Ga adatom on Zn(0001); r2SCAN+rVV10; shortest distance to an Zn atom at the transition state of the lowest-barrier hop: 2.66 angstrom; height above the topmost atom of the clean surface at the saddle point of the lowest-barrier hop: 2.13 angstrom; atoms-in-molecules (AIM) charge at the saddle point of the minimum-barrier hop: 0.18 e; magnitude of the adatom's Hirshfeld magnetic moment (spin only) at the easiest hop's transition state: 0.00 μB
single Cu adatom on a pseudomorphic Zn bilayer on Cu(100); r2SCAN+rVV10 (remark: a lower site may have been missed; the adatom is metastable, as it's lower once it enters or rearranges the surface; the adatom is partly embedded, or the surface buckles under it; the added element's arrangement is assumed); d_min(adatom–Zn) at the lowest-energy adsorption site: 2.39 angstrom; vertical adatom height in the most favourable adsorption site, referenced to the clean surface's outermost atom: 1.29 angstrom; Bader charge at the most stable site: -0.15 e; magnitude of the adatom's Hirshfeld magnetic moment (spin only) at the lowest-energy site: 0.00 μB